According to PBEsol ΔSCF on r²SCAN+rVV10 geometries, a Hf atom (in C11H24HfN3; bonded to 3 N and 5 C, and to 2 O of the surface) of reacted HfCp(NMe2)3 (split into C9H17HfN2 (on O) and C2H7N (with H from the slab, with no bond to the surface)) on OH-terminated amorphous HfO2 (6.7 OH nm⁻²) (adsorbate coverage of 0.84 per nm²) (remark: its lab check passed, but had no case like this; one small patch, and a learned potential made the glass; its calibration, in a metal, may not carry over; other products may be lower; less sure for a transition metal in a compound) has a Hf 4f7/2 core-level binding energy (CLBE, from the surface's pre-adsorption vacuum level, aligned to one measured peak) of 19.60 eV.